{"compound": "1T-TaTe2", "space_group": "P-3m1", "method": "r2SCAN+rVV10", "calculated density [g cm⁻³]": 8.83, "decomposition energy (negative if stable) [meV/atom]": 39, "E_coh [eV/atom]": 4.84, "D(EF) [per eV per atom]": 0.59, "experimental value": "TaTe2 (phase not stated): density = 9.4 g/cm³ (monoclinic)"}
{"compound": "Al2ZrTe4Cl2", "space_group": "P-3m1", "method": "r2SCAN+D4", "calculated density [g cm⁻³]": 4.16, "decomposition energy (negative if stable) [meV/atom]": 25, "D(EF) [per eV per atom]": 0.03}
{"compound": "monoclinic NaAg2SbO4", "space_group": "P2/c", "method": "r2SCAN meta-GGA", "calculated density [g cm⁻³]": 6.59, "decomposition energy (negative if stable) [meV/atom]": 30, "E_coh [eV/atom]": 3.73}
{"compound": "NaInGeTe4", "space_group": "I-4", "method": "DFT (PBEsol)", "calculated density [g cm⁻³]": 5.01}
{"compound": "BaY2MgO5", "space_group": "Immm", "method": "r2SCAN meta-GGA", "calculated density [g cm⁻³]": 5.63, "decomposition energy (negative if stable) [meV/atom]": 21, "E_coh [eV/atom]": 6.34}
{"compound": "Li4Sr3Ge4", "space_group": "Immm", "method": "r2SCAN+rVV10", "calculated density [g cm⁻³]": 3.82, "E_coh [eV/atom]": 3.10, "D(EF) [per eV per atom]": 0.748}
{"compound": "PtHgBi2", "space_group": "P4/mmm", "method": "r2SCAN+rVV10", "calculated density [g cm⁻³]": 13.54, "E_coh [eV/atom]": 3.03, "D(EF) [per eV per atom]": 0.39}
{"compound": "Rb2SeBr6", "space_group": "Fm-3m", "method": "r2SCAN+rVV10", "calculated density [g cm⁻³]": 4.23, "decomposition energy (negative if stable) [meV/atom]": -87, "E_coh [eV/atom]": 2.53}